First-principles data

Hg4CdS2Se3 in Imm2, orthorhombic was studied in PET-MAD-S 1.6 (machine-learned potential), where its formation energy equals -0.34 eV per atom.

Au3PtSr2 in R-3m, rhombohedral was studied in BLYP (remark: doubtful: it includes the strain energy of another functional's geometry), where its formation energy equals -0.73 eV per atom.

In5AlAs6 in Pmm2 was studied in DFT (PBEsol), where its formation energy equals -0.23 eV per atom.

ZnPt5 in P4/mmm, tetragonal was studied in PET-OMat-S (machine-learned potential), where its formation energy equals -0.20 eV per atom.

IrTi2 in I4/mcm, tetragonal was studied in hybrid DFT (HSE06), where its formation energy equals -0.69 eV per atom.

Mg4Rb2KCsSb4 in I4mm, tetragonal was studied in hybrid DFT (HSE06), where its formation energy equals -0.68 eV per atom.

Experiment gives MgSiO3 (enstatite, Pbca) a formation enthalpy of -1547.8 kJ/mol (298 K). Within r2SCAN+D3(BJ), MgSiO3 in P21/m, monoclinic is found to have a formation energy of -3.04 eV per atom.

Within MACE-MPA-0 (machine-learned potential), InCdRh in Imma, orthorhombic is found to have a formation energy of -0.29 eV per atom.

Co2NiSi3P6 in C2 was studied in DFT (PBEsol), where its formation energy equals -0.27 eV per atom.

Rh4Mn in I4/m, tetragonal was studied in DFT (PBEsol) (remark: not the ground state), where its formation energy equals -0.06 eV per atom.

Within r2SCAN+rVV10, antiperovskite Mn3PtN in Pm-3m (remark: not the ground state) is found to have a formation energy of -0.65 eV per atom.

Within RPA@r2SCAN, AlFe4VGe2 in R-3m, rhombohedral is found to have a formation energy of -0.22 eV per atom.

Within DFT (PBEsol), AlTi2N in R3m, rhombohedral is found to have a formation energy of -1.27 eV per atom.

Ba2ZrTaO6 in Fm-3m was studied in DFT (PBEsol), where its formation energy equals -3.19 eV per atom.

Within TM, CdLiKSe2 in P3m1, trigonal (remark: doubtful: the cell isn't fully relaxed) is found to have a formation energy of -1.03 eV per atom.

Cu2SiS3 in Cmc21, orthorhombic was studied in DFT (r2SCAN), where its formation energy equals -0.57 eV per atom.

In3MgBa in I-4m2, tetragonal was studied in MACE-MPA-0 (machine-learned potential), where its formation energy equals -0.36 eV per atom.

Within DFT (r2SCAN), CdSbP in I212121, orthorhombic is found to have a formation energy of -0.07 eV per atom.

Ti2ZnGe in P4/mmm was studied in DFT-LDA, where its formation energy equals -0.47 eV per atom.

Within DFT (r2SCAN), GaInPt5 in P4/mmm, tetragonal is found to have a formation energy of -0.43 eV per atom.

Within DFT (r2SCAN), GaFe6Ge in P4/mmm, tetragonal is found to have a formation energy of -0.10 eV per atom.

ZnAgPdCa in R3m, rhombohedral was studied in hybrid DFT (HSE06), where its formation energy equals -0.47 eV per atom.

Within hybrid DFT (HSE06), Zn7Sn3 in C2/m is found to have a formation energy of 0.13 eV per atom.

SrSe3 in P-421m, tetragonal was studied in DFT (PBEsol), where its formation energy equals -1.01 eV per atom.